{"formula": "gaseous tetrakis(dimethylamino)germane (Ge(NMe2)4)", "case": "Ge atom (bonded to 4 N), free gas-phase molecule", "xc": "r2SCAN+rVV10", "shortest bond length Ge-N [Å]": 1.83, "longest bond length Ge-N [Å]": 1.84}